Q: What does rev-vdW-DF2 give for the loss of one ligand from Rh(acac)2* to give Rh(acac)* + acac* on Rh(100) (acac: acetylacetonate) (remark: this method puts whole depositions too far uphill)?
A: The reaction energy (each species adsorbed separately) is -0.18 eV.

Task: estimate the rev-vdW-DF2//r²SCAN+rVV10 result for the etch step (*Ge)2(*GeCl)SiCl + H(g) → (*Ge)2SiHCl + *GeCl• (H• breaking the Si-Ge dimer bond, from the Si side) on Si0.5Ge0.5(100)-(2×1), with one Cl on each dimer atom (at a site with one Si that starts bonded to Cl at 2.04, Ge at 2.38, Ge at 2.39 and Ge at 2.46 Å, whose 2.46 Å bond breaks, 1.22 nm² cell) (remark: not checked against measurements; one random arrangement of the alloy).
Answer: reaction energy (from the separated reactants to the product) -1.57 eV

Q: What does rev-vdW-DF2 give for the reaction Hf(NH3)(Cp)* → Hf(Cp)* + NH3* on Hf/N-terminated HfN(100) (remark: this method puts whole depositions too far uphill)?
A: The reaction energy (each species adsorbed separately) is -0.23 eV.

Q: What does rev-vdW-DF2//r²SCAN+rVV10 give for the etch step (*Ge)(*Si)(*SiCl)SiCl + Cl(g) → (*Si)(*SiCl)SiCl2 + *Ge• (Cl• breaking the Si-Ge back bond, from the Si side; Ge in place of one of the site's Si neighbours) on Si(100)-(2×1) slab fully Cl-capped at the dimers, one Cl per dimer atom (periodic surface cell, 1.18 nm² in area) (remark: not checked against measurements; other bonds change too; without the halogen atom's spin-orbit coupling)?
A: The reaction energy (from the separated reactants to the product) is -1.58 eV.

Task: estimate the RPBE//rev-vdW-DF2 result for the reaction Cu(hfac)(cod)* → Cu(hfac)* + cod* on Al/Cu-terminated θ-CuAl2(101) (cod: 1,5-cyclooctadiene, hfac: hexafluoroacetylacetonate) (remark: this method puts whole depositions too far uphill).
Answer: reaction energy (each species adsorbed separately) -0.46 eV

Q: What does r²SCAN+rVV10 give for the etch step (*N)2Si(OH)2 + H3PO4(g) → (*N)Si(OH)2(OPO(OH)2)···*NH (H3PO4 adding across the Si-N back bond; once the site has reacted with 1 H2O; the site also has a dative bond to *NH2) on β-Si3N4(0001) with 6.0 NH2 and 6.0 NH per nm² (1.50 nm² cell) (remark: not checked against measurements)?
A: The reaction energy (from the separated reactants to the product) is -0.76 eV.

Q: What does rev-vdW-DF2 give for the loss of one H atom from adsorbed CH3CH2C(O)CHCCCH to the Ir(100) surface, leaving CH2CH2C(O)CHCCCH* and H* (remark: not checked against measurements)?
A: The reaction energy (each species adsorbed separately) is -0.40 eV.

Task: estimate the RPBE//rev-vdW-DF2 result for the reaction CH3C(CH2)(CH3)N* → CH3C(CH2)CH3* + N* on Si-terminated Mo3Si(110) precovered with 14.8 N per nm² (1.35 nm² cell) (remark: not checked against measurements; the surface itself rearranges; the layer rearranges into a lower form than its reference; the layer has a lower arrangement that the search missed; may include a further rebuilding of the surface).
Answer: reaction energy (each species adsorbed separately) 1.26 eV